DFT results

Task: estimate the PET-OMat-S (machine-learned potential) result for a 2D form of Be3ZnSi4C4S4 (remark: doubtful: the cell and its end members may not have kept one structure).
Answer: E_mix (reference: BeSiCS and ZnSiCS sheets of the same type) -10.54 meV/atom